{"formula": "Ni2Si", "sg": "Pnma", "case": "chlorine atoms randomly occupying silicon lattice sites, 6.2 per 100 lattice sites, or 19% of the Si sites", "xc": "PBEsol", "remark": "many defects may have changed form on relaxing", "shortest distance from Cl to the nearest Cl [Å]": 2.76, "shortest distance from Cl to the nearest Si [Å]": 2.96, "shortest distance from Cl to the nearest Ni [Å]": 2.14, "shortest distance from Si to the nearest Si [Å]": 2.84, "shortest distance from Si to the nearest Ni [Å]": 2.20, "shortest distance from Ni to the nearest Ni [Å]": 2.36}
{"formula": "rearranged form of amorphous InGaZnO4 with OH, then modified (added HF: 3.4 per nm²)", "case": "recoil ejection of ZnF from the surface, kick along the outward normal to the group ZnF as a whole with ligands that it shared with its neighbours, which has 3 Zn-O and 1 F-Zn bonds to the surface and whose Zn lies 1.29 Å below the highest atom, 1.16 nm² cell at 0 K", "xc": "RPBE on r²SCAN geometries", "remark": "not checked against measurements; a learned potential made the glass", "frozen-atom removal energy (to take neutral ZnF far away with every atom frozen) [eV]": 5.82}
{"formula": "Mo", "sg": "Im-3m", "case": "cleavage through a sheet of interstitial N in the (100) plane, 2.52 N per nm² or 1 per 4 primitive cells of the plane, neutral cell, cut between atomic planes 1.58 Å apart", "xc": "RPBE on rescaled r²SCAN geometries", "remark": "not checked against measurements; may be of another magnetic state", "change in the rigid work of separation per N atom (from the pure crystal's) [eV]": -1.94, "peak traction (in rigid separation, estimated at r2SCAN's peak opening) [GPa]": 34.2, "relative change in the peak traction (from the pure crystal's, estimated at r2SCAN's peak opening) [%]": -7.9}
{"formula": "amorphous In-Ga-Zn-O (In:Ga:Zn = 1:3:2)", "case": "O atom (bonded to 2 In and 1 Ga; 3.01 Å from the defect) at an O vacancy (charge +2; the missing O was bonded to 2 Ga and 1 Zn; nearest metals Ga at 1.9 Å, Zn at 2.1 Å, Ga at 2.6 Å, Ga at 3.2 Å and Zn at 3.3 Å)", "xc": "r2SCAN", "remark": "such values missed their lab check; a learned potential made the glass", "quadrupole coupling C_Q of ¹⁷O [MHz]": 4.02, "field-gradient asymmetry η": 0.56}
{"formula": "reaction Hf(N(CH3)2)(NH3)(Cp)* → Hf(HN(CH3)2)(NH2)(Cp)* on Hf/N-terminated HfN(100)", "xc": "rev-vdW-DF2", "remark": "this method puts whole depositions too far uphill", "reaction energy (each species adsorbed separately) [eV]": -0.18}
{"formula": "amorphous InZnO_x (In/Zn = 1/2)", "case": "O atom (neighbours Zn at 2.04 Å (which has 4 O), In at 2.12 Å (5 O), In at 2.16 Å (6 O), In at 2.25 Å (6 O)), defect-free, quenched sample 1, 1 eV broadening, energy scale calibrated to ZnO's measured peak", "xc": "LAK with a full core hole on r²SCAN geometries", "remark": "not checked against measurements; a learned potential made the glass", "peak cross-section of the O K-edge absorption (1st of 2 peaks) [Mb]": 0.91, "peak cross-section of the O K-edge absorption (2nd of 2 peaks) [Mb]": 0.96}
{"formula": "amorphous InZnO_x (In/Zn = 2/1)", "case": "O atom (bonded to 4 In; 2.59 Å from the defect) at an O vacancy (charge 0; the missing O was bonded to 3 In and 1 Zn; nearest metals In at 1.6 Å, Zn at 1.8 Å, In at 2.0 Å, In at 2.9 Å and In at 3.7 Å)", "xc": "r2SCAN", "remark": "such values missed their lab check; a learned potential made the glass; includes a lasting rearrangement of the glass", "quadrupole coupling C_Q of ¹⁷O [MHz]": 2.66, "field-gradient asymmetry η": 0.66}
{"formula": "formation of 2 SiH3* from Si2H6* on Ru(0001) with acac preadsorbed at an areal density of 2.5 nm⁻²", "case": "1.59 nm² cell, acac: acetylacetonate", "xc": "rev-vdW-DF2", "Si-Si distance in the transition state (breaking bond) [Å]": 3.50, "magnitude of the transition state's imaginary frequency (rigid slab) [cm-1]": 144, "net Bader charge on the adsorbate in the transition state [e]": 0.38, "zero-point correction to the forward barrier [eV]": -0.05}
{"formula": "reaction Al(C2H5)(dmap)* → Al(C2H5)* + dmap* on Al-terminated Ni2Al3(10-11)", "case": "dmap: 1-dimethylamino-2-propoxide", "xc": "optB88-vdW//rev-vdW-DF2", "remark": "this method puts whole depositions too far uphill", "reaction energy (each species adsorbed separately) [eV]": -0.14}
{"formula": "amorphous InZnO_x (In/Zn = 1/3)", "case": "O atom (neighbours Zn at 1.97 Å (which has 4 O), Zn at 2.01 Å (4 O), In at 2.10 Å (5 O), In at 2.34 Å (6 O)), defect-free, quenched sample 5", "xc": "r2SCAN", "remark": "not checked against measurements; a learned potential made the glass", "initial-state O 1s binding-energy shift (relative to its element's mean in the defect-free film) [eV]": -0.05}
{"formula": "NiSi2", "sg": "Fm-3m", "case": "W diffusion via vacancies, on Ni's site, paired with a vacancy of Ni", "xc": "r2SCAN", "remark": "not checked against measurements", "solute-vacancy binding energy (positive if they attract) [eV]": 0.19}
{"formula": "β-Si3N4", "case": "O_N-H_i pair, on the N site with 3 Si neighbours at a mean 1.73 Å, net spin 0 μB at charge +2 and 1 μB at charge +1", "xc": "HSE06", "remark": "one charge is never the lowest (negative U); the pair isn't bound at some charges; such energies were too low in their lab check", "vertical photoionization energy (electron release from charge +1) [eV]": 3.77, "vertical emission energy if radiative (hole capture at charge +1) [eV]": 2.00}